We ran HSE on CsRbAgCl₇ (space group I4̄m2) and found that its calculated bandgap is 1.69 eV.

When ZrAuZnSn (space group Pmmm) is calculated with MS1, the ΔEf is -0.51 eV per atom.